We ran r²SCAN-L on a P_Mg center in calcium titanate-type magnesium aluminate (25% P doping) and found that its total magnetic moment per cell is 1 μ_B and its max. atomic spin moment m_s is 0.422 μ_B.
We ran r²SCAN on the tetragonal Ba3Sn2(100) surface (P43212, tetragonal) (slab thickness = 13.1 Å) and found that its ⟨d_NN⟩ is 3.308 Å, its z_max − z_min of the slab's atomic positions is 12.34 Å and its minimum atomic pair distance r_min is 2.961 Å.
We ran r²SCAN on monoclinic Ag2GeS3 (Cc, monoclinic) and found that its cell parameter a is 6.739 Å, its lattice parameter b is 12.37 Å, its c lattice constant is 6.637 Å, its mass density is 4.788 g/cc, its ⟨d_NN⟩ is 2.309 Å and its conventional unit-cell parameter β is 105.4 degrees. Measurements on Ag2GeS3 (orthorhombic, Cmc21) find a density of 4.82 g/cm³ (experimental).
When the rhombohedral copper(0001) surface (R-3m, rhombohedral) (slab thickness = 12.4 Å) is calculated with r²SCAN, the surface formation energy is 1.58 J/m². Experimentally, Cu (Fm-3m) has a mean surface energy of 1.65 J/m² (solid-vapor).
When a C_N center in cubic Hf3ZrN (Pm-3m, cubic) (substitution level 1/8) is calculated with HISS, the electronic DOS in a window of about ±0.4 eV centered on the Fermi energy is 0.740 states/eV per atom.
We ran rev-vdW-DF2 on a sheet of trigonal Lu2SnCl2 (P-3m1, trigonal) (1L) and found that its electronic DOS in a window of about ±0.2 eV centered on the Fermi energy is 0.273 states/eV per atom.
When the tetragonal Ca5PdAu4(110) surface (P4/mmm, tetragonal) (slab thickness = 7.5 Å) is calculated with GGA-PBEsol, the surface formation energy is 0.74 J/m².
When the (0001) surface of hexagonal TbH3O3 (P63/m) (8.8 Å film) is calculated with r²SCAN, the net spin moment is 0.86 μB/atom.
When the (100) surface of HfZrAs2S2 (Imm2) (3.6 Å film) is calculated with optB88-vdW, the electron affinity is 4.14 eV.
We ran HSE06 on the monoclinic Cd5HgO6(010) surface (C2/m, monoclinic) (slab thickness = 5.0 Å) and found that its theoretical band-gap energy is 0.00 eV.
When the tetragonal LaRu2GeP(100) surface (I4mm, tetragonal) (slab thickness = 4.1 Å) is calculated with HSE06 (remark: doubtful), the electronic DOS in a window of about ±0.2 eV centered on the Fermi energy is 0.571 states/eV per atom.
When a neutral O_i center in monoclinic cesium diuranate (C2/m, monoclinic) (33-atom host supercell, chemical potentials taken from the elemental phases) is calculated with GGA-PBEsol, the formation energy E_f is 0.75 eV.
When a neutral V-on-Fe antisite in VCrFeSi (F-43m) (32-atom cell, from the pure elements) is calculated with r²SCAN (remark: doubtful), the formation energy E_f is 0.01 eV.
When a neutral Mn_W center in cubic WMnFeAl (F-43m, cubic) (32-atom supercell) is calculated with PBEsol+DMFT, the largest lasting magnetic moment of any d shell in the paramagnetic regime is 2.726 μ_B and the largest equal-time local magnetic moment of any d shell is 3.097 μ_B.
We ran r²SCAN on Ta substituting for Ag (site 2 of 2) in 4H-Ag (P63/mmc) (1 in 36) and found that its electronic DOS in a window of about ±0.4 eV centered on the Fermi energy is 0.340 states/eV per atom.
We ran r²SCAN on the (001) surface of VMo2 (I4/mmm) (4.6 Å film) and found that its electronic DOS in a window of about ±0.2 eV centered on the Fermi energy is 1.151 states/eV per atom, its spin polarisation near the Fermi level is 25.19 % and its max. atomic spin moment m_s is 0.951 μ_B.
We ran LDA on trigonal MgScPt (P31m, trigonal) and found that its electronic DOS in a window of about ±0.4 eV centered on the Fermi energy is 0.787 states/eV per atom.
We ran SevenNet-0 (machine-learned potential) on monoclinic Zr3C2O (C2/m, monoclinic) (remark: without LO-TO splitting) and found that its highest-frequency Γ mode without LO–TO splitting is 573 1/cm.
When a F_O center in rhombohedral Ti6NO (R-3, rhombohedral) (substitution level 1/4) is calculated with r²SCAN, the cell parameter a is 5.139 Å, the c lattice constant is 14.45 Å, the mean distance between the dopant and its 6 nearest neighbours is 2.152 Å and the lattice volume change on a per-atom basis is 0.642 %.
We ran PBEsol+DMFT on the tetragonal CaCoNiGe2(100) surface (I-4m2, tetragonal) (slab thickness = 7.9 Å) and found that its largest lasting magnetic moment of any d shell in the paramagnetic regime is 0.565 μ_B, its largest equal-time local magnetic moment of any d shell is 1.442 μ_B and its quasiparticle mass enhancement 1/Z is 1.558.
We ran GGA-PBEsol on a neutral Va_Cl center in tetragonal Na2H4AlO4Cl (P4/nmm, tetragonal) (48-atom supercell) and found that its total magnetic moment per cell is 1 μ_B and its max. atomic spin moment m_s is 0.018 μ_B.
When a Ga_Al center in tetragonal Pt2PdAl (P4/mbm, tetragonal) (substitution level 1/8) is calculated with r²SCAN, the substitution energy is 0.85 eV.
We ran GGA-PBEsol on Zn substituting for Ga in ScGaAl (P-6m2) (1 in 12) and found that its electronic DOS in a window of about ±0.4 eV centered on the Fermi energy is 0.376 states/eV per atom.
When the orthorhombic HgZnSe2(100) surface (Pna21, orthorhombic) (slab thickness = 14.3 Å) is calculated with GGA-PBEsol, the valence band maximum below the vacuum level is 5.46 eV.